Ni6AuCu2Sn3 [P-3m1], (10-10) face, t_film = 3.6 Å | DFT (PBEsol) | surface energy 1.66 J/m²
Al3NPAs [P3m1] | DFT (PBEsol) | elastic constant C44 36.95 GPa | Poisson's ratio (Hill average) 0.323 | Vickers hardness (empirical estimate) 5.708 GPa | longitudinal speed of sound in a polycrystal 6.760 km/s | transverse speed of sound in a polycrystal 3.456 km/s | elastic Debye temperature 443.5 K
CrF2 [P21/c], (010) face, t_film = 11.6 Å | PBEsol+U | net moment 1.33 μB per atom
FePt2Ni [Pmmm] | DFT (PBEsol) | lattice constant a 2.676 Å | lattice constant b 3.639 Å | lattice constant c 5.384 Å | density 15.98 g/cm³ | mean distance to the nearest neighbour 2.627 Å | shortest distance between two atoms 2.624 Å [measured: FePt2Ni (ferronickelplatinum, P4/mmm): density 15.39 g/cm³ (calculated from X-ray cell)]
PdRu3 [Pm-3m] | r2SCAN+rVV10 | volume 13.7 Å³ per atom
VWGe2Si2 [Cmmm], (010) face, t_film = 8.0 Å | PET-OMat-S (machine-learned potential) | surface energy 1.57 J/m²
NiAgIn4 [I422], (100) face, t_film = 6.8 Å | DFT (PBE) | surface energy 0.47 J/m²
D023 ZrAl3, Ta_Zr center, 25% Ta substitution | SCAN | density of states within about 0.4 eV of the Fermi level 0.266 states/eV per atom
HfZrSSe3 [Pm], 2D slab, 2-layer | PBE+D3(BJ) | mean distance to the nearest neighbour 2.605 Å | height between the outermost atoms 9.245 Å | mean spacing of the layers 6.028 Å
NiSi [Pmmn], (010) face, t_film = 4.9 Å | PW91 (remark: doubtful: it includes the strain energy of another functional's geometry) | surface energy 1.59 J/m²
α-MoSi2 [I4/mmm], (110) surface, 4.6 Å film | AM05 | calculated band gap 0.00 eV
Janus SnSSe [P3m1], 2D slab, 3-layer | DFT-LDA (remark: doubtful) | ionization potential 5.93 eV
BAs [P63/mmc], 2D slab, 2-layer | HSE06 hybrid DFT (remark: doubtful: the k-points may have missed a band edge, or a crossing of bands) | ionization potential 5.30 eV
CsCNS [Pnma], (100) face, t_film = 4.0 Å | revTPSS | electron affinity 1.32 eV
Ba3Ca [P63/mmc], neutral V_Ba center, 24-atom host supercell | DFT (PBE) | density of states within about 0.4 eV of the Fermi level 1.773 states/eV per atom
MgZn3S2Se2 [P3m1], (11-20) surface, 10.0 Å film | PET-OMat-S (machine-learned potential) | surface energy 0.30 J/m²
Al4SbPAs2 [Pm], neutral As_P center, relative to the pure elements, supercell of 32 atoms | revPBE (remark: doubtful: it includes the strain energy of another functional's geometry) | defect formation energy 0.25 eV
Fe5CoNi2 [Cmm2], (010) surface, 5.8 Å film | DFT (PBEsol) | work function 4.95 eV
WMoGeSi3 [P4mm] | DFT (PBE) | energy of formation -0.31 eV per atom
BaYAs [I4/mmm] | PET-OMat-S (machine-learned potential) | energy of formation -0.66 eV per atom
WSnTe4 [Imma], (110) face, t_film = 11.1 Å | DFT (PBEsol) | surface energy 0.17 J/m²
W3Ge2Si4 [C2/m], (100) face, t_film = 16.0 Å | DFT (PBE) | mean distance to the nearest neighbour 2.608 Å | distance between the film's outermost nuclei 15.13 Å | shortest distance between two atoms 2.520 Å
NiCu [P-6m2] | optB88-vdW (remark: doubtful) | density of states within about 0.2 eV of the Fermi level 0.799 states/eV per atom | spin polarisation near the Fermi level -15.40 % | largest spin moment on one atom 0.124 μB
Sc2Ni2Sn [P4/mbm], neutral V_Sn center, 30-atom host supercell | DFT (PBEsol) | mean outward shift of the defect site's first shell of neighbours 0.008 Å | largest shift of a host atom 0.134 Å
WMo2 [P-3m1] | DFT (PBEsol) | lattice constant a 4.439 Å | lattice constant c 2.718 Å | density 13.45 g/cm³ | mean distance to the nearest neighbour 2.716 Å | shortest distance between two atoms 2.716 Å
CsCl-type TiFe, (110) face, t_film = 6.2 Å | DFT (PBEsol) (remark: doubtful) | work function 4.60 eV
YSc2N3 [C2/m], neutral V_N center (next to 5 Sc and 1 Y), 24-atom host supercell | DFT (PBE) | mean outward shift of the defect site's first shell of neighbours 0.078 Å | largest shift of a host atom 0.103 Å
Sr2TiNbO6 [P4/mmm], Pb_Ti center, on 1 of 4 sublattice sites | r2SCAN meta-GGA | density of states within about 0.4 eV of the Fermi level 0.170 states/eV per atom
Al5P4As [R3m], (11-20) face, t_film = 5.9 Å | DFT (PBE) | ionization potential 5.50 eV
Zn2SeTe [P3m1] | WC | calculated widest gap near the Fermi level 0.447 eV | calculated gap between filled and empty levels 0.447 eV [measured: ZnSe0.5Te0.5 (alloy, F-43m): band gap 2.12 eV]
Sc3InAlN5 [Imm2], (010) face, t_film = 4.5 Å | HSE06 hybrid DFT | calculated band gap 2.32 eV
Li2Ga2SiGe [P-4m2] | PET-OMat-S (machine-learned potential) | volume 17.4 Å³ per atom